Simulation summary

When Na2TiWO6 (P4/mmm) is calculated with PET-MAD-S 1.6 (machine-learned potential), the bulk elastic modulus is 175 GPa.

When Pb3S2Se (I4/mmm) is calculated with LDA, the V/N is 26.4 Å³ per atom.

When Hf3Zr3C2N2 (Pm) (+1.6% biaxial strain parallel to (010), zero out-of-plane strain) is calculated with LDA, the average nearest-neighbor distance ⟨d_NN⟩ is 2.243 Å, the shortest center-to-vertex distance in the N coordination polyhedron is 2.210 Å and the maximum first-shell bond length around nitrogen is 2.343 Å.

When TiTaO4 (P-421m) is calculated with MACE-MPA-0 (machine-learned potential), the V/N is 11.5 Å³ per atom.

We ran PBE on a 2D slab of Ta4MoS10 (+1.6% in-plane biaxial strain) and found that its density of electronic states g(E) within roughly 0.2 eV on either side of the Fermi level is 0.522 states/eV per atom, its strain energy is 7.622 meV atom⁻¹ and its avg. in-plane σ_2D (tension > 0) is 2.338 N/m.

We ran PBEsol0 on GaAlInP3 (Cm) (remark: doubtful: it includes the strain energy of another functional's geometry) and found that its relative energy taking the P3m1 atomic ordering with 33% unlike-species pairs as zero is -7.813 meV atom⁻¹.

When W2TiRuO8 (Pm) (+1.5% isotropic strain within the (001) plane) is calculated with PBE, the maximum first-shell bond length around tungsten is 2.086 Å and the strain perpendicular to the (001) plane is -1.750 %.

We ran PBEsol on TiWN2 (P3m1) and found that its lattice parameter along the a axis is 3.028 Å, its c-axis length is 5.863 Å, its mass density is 9.264 g/cm3 and its average nearest-neighbor distance ⟨d_NN⟩ is 1.934 Å.